Calculated properties

A 2D sheet of ScBi2SbSe2Te4 (biaxial in-plane strain ε = +3%) was studied in GGA-PBE, where its electron effective mass equals 0.20 m_e.

Within r²SCAN, Cd6SeSTe4 (P3) is found to have an electron effective mass of 0.10 m_e.